* bare monoclinic HfO2(-111), surface Hf atom (bonded to 6 O, and to Cl of the adsorbate; 1.3 Å below the adsorbate-free surface's top heavy atom; one of 2 alike) beside intact adsorbed MoOCl4, coverage 0.76 per nm²: r2SCAN ΔSCF on r2SCAN+rVV10 geometries (remark: its lab check passed, but had no case like this; its calibration, in a metal, may not carry over; less sure for a transition metal in a compound) Hf 4f7/2 BE (vs. E_vac of the adsorbate-free surface, one-point calibration to experiment) 21.62 eV
* oxygen vacancy (V_O) in the vicinity of the SiO2/GaN(1-100) interface, at a depth of 3.9 Å in amorphous SiO2 from interface 1, 2-fold coordinated by Si: TASK (remark: one site in one model; the same calculation in HSE06 missed its lab check) effective correlation energy U_eff at charge state +1 -1.03 eV
* InAl3As4 in P-43m, cubic, substitutional Bi impurity at the In site (BiIn), atomically ordered alloy: DD-RSH-CAM (remark: spin-orbit coupling matters here, and is left out) charge-state transition level (2+/+) referenced to the VBM 0.65 eV, charge-state transition level (2+/+) under the CBM 1.61 eV, charge-state transition level (+/0) referenced to the VBM 1.13 eV, charge-state transition level (+/0) under the CBM 1.13 eV
* H2O adsorbed on Al-terminated Ni2Al3(10-11): rev-vdW-DF2 (remark: this method missed its lab check) adsorption energy (negative values indicate binding) -0.74 eV